According to r2SCAN, Cr6InP (Pm-3) (remark: doubtful) has an average nearest-neighbor distance of 2.137 Å and an average In-site bond length (12 nearest neighbors) of 2.658 Å. According to PBEsol+DMFT, MoMnCoZn (F-43m) has a maximum long-time d-shell magnetic moment in the paramagnetic phase of 0.353 Bohr magnetons, a largest instantaneous d-shell magnetic moment of 1.988 Bohr magnetons and a ratio of the quasiparticle effective mass to the band mass of 1.477. At the PBEsol level, NbBi2LiO6 (R3) (R3 site ordering, fraction of unlike pairs = 71%) (remark: doubtful: a label or description may not fit the structure that was computed) shows a median optical transition energy E_med of 5.753 eV. According to MEAM (force field), Nb8Fe (Fmmm) has a V/N of 17.2 Å^3/atom.